Calculated properties

* 3C-silicon carbide, Pt incorporated on the Si sublattice, 3C polytype, charge -1, spin 3/2, about Td symmetry, nucleus: Si with 4 C at 1.85 to 1.90 Å, 3.1 Å from the atom with the most spin, mean of 12 alike: r2SCAN on HSE06 geometries (remark: the isotropic part lacks core polarization) isotropic ²⁹Si hyperfine coupling a 0.06 MHz, axial ²⁹Si hyperfine coupling b (A∥ = a + 2b) -0.20 MHz
* alpha-quartz silica, As incorporated on the Si sublattice next to Sn incorporated on the Si sublattice, charge 0, spin 1/2, about C1 symmetry, nucleus: Si with 4 O at 1.61 to 1.62 Å, 3.15 Å from the atom with the most spin: PBEsol on HSE06 geometries (remark: this charge is never the stable one; the isotropic part lacks core polarization) isotropic ²⁹Si hyperfine coupling a -22.0 MHz, axial ²⁹Si hyperfine coupling b (A∥ = a + 2b) -2.94 MHz
* Si2N2O (Cmc21), F on O's site next to F on O's site, charge -1, spin 1/2, about Cs symmetry, nucleus: Si with 3 N at 1.77 to 1.80 Å and 2 F at 1.89 to 1.91 Å, with the most spin, mean of 2 alike: HSE06 hybrid DFT (remark: this charge is never the stable one; the isotropic part lacks core polarization) isotropic ²⁹Si hyperfine coupling a -289 MHz, axial ²⁹Si hyperfine coupling b (A∥ = a + 2b) -24.3 MHz
* zinc-blende gallium phosphide (F-43m), Si incorporated on the Ga sublattice next to H at an interstitial site, charge +1, spin 1/2, about C3v symmetry, nucleus: Si with 1 H at 1.63 Å and 3 P at 2.24 Å, part of the defect, 3.25 Å from the atom with the most spin: DD-PBE0 on HSE06 geometries (remark: this charge is never the stable one; the isotropic part lacks core polarization) isotropic ²⁹Si hyperfine coupling a -278 MHz, axial ²⁹Si hyperfine coupling b (A∥ = a + 2b) -40.5 MHz
* diamond cubic silicon, W at a substitutional site, charge -1, spin 1/2, about D2d symmetry, nucleus: Si with 4 Si at 2.35 to 2.36 Å, 5.95 Å from the atom with the most spin, mean of 4 alike: PBEsol on HSE06 geometries (remark: the isotropic part lacks core polarization) isotropic ²⁹Si hyperfine coupling a -2.23 MHz, axial ²⁹Si hyperfine coupling b (A∥ = a + 2b) -0.62 MHz
* HfSiO4 (I41/amd), Ni on Hf's site, charge -2, spin 1, about C2v symmetry, nucleus: Si with 4 O at 1.61 to 1.64 Å, 3.71 Å from the atom with the most spin, mean of 2 alike: HSE06 hybrid DFT (remark: the isotropic part lacks core polarization) isotropic ²⁹Si hyperfine coupling a -1.51 MHz, axial ²⁹Si hyperfine coupling b (A∥ = a + 2b) -0.43 MHz
* zinc-blende SiGe, Ag incorporated on the Si sublattice, an ordered alloy, charge 0, spin 1/2, about Cs symmetry, nucleus: Si with 4 Ge at 2.38 to 2.40 Å, 4.67 Å from the atom with the most spin, mean of 2 alike: HSE06 hybrid DFT (remark: not the lowest state that a search found; not HSE06's ground state; may be spin-contaminated; sensitive to the k-mesh; rough, as it's sensitive to the k-mesh; the isotropic part lacks core polarization) isotropic ²⁹Si hyperfine coupling a -11.7 MHz, axial ²⁹Si hyperfine coupling b (A∥ = a + 2b) -3.97 MHz
* baddeleyite-type hafnia, F incorporated on the O sublattice next to Si incorporated on the Hf sublattice, charge 0, spin 1/2, on the O site with 3 Hf at a mean 2.08 Å, about C1 symmetry, nucleus: Si with 3 O at 1.68 to 1.72 Å, part of the defect and with the most spin: r2SCAN on HSE06 geometries (remark: the isotropic part lacks core polarization) isotropic ²⁹Si hyperfine coupling a -1879 MHz, axial ²⁹Si hyperfine coupling b (A∥ = a + 2b) -56.5 MHz
* β-Si3N4 (P63/m), Hf on Si's site next to Hf on Si's site, charge -1, spin 1/2, about C1 symmetry, nucleus: Si with 4 N at 1.68 to 1.75 Å, 3.0 Å from the atom with the most spin: PBEsol on HSE06 geometries (remark: the isotropic part lacks core polarization) isotropic ²⁹Si hyperfine coupling a -6.18 MHz, axial ²⁹Si hyperfine coupling b (A∥ = a + 2b) -3.38 MHz